First-principles data

Pt$_{3}$PdCoNiSi$_{3}$Ge$_{3}$ (Pm), superlattice period 1 + 1 by r2SCAN -> average distance from Si to its 6 nearest neighbors 2.504 angstrom, average distance from Ge to its 6 nearest neighbors 2.530 angstrom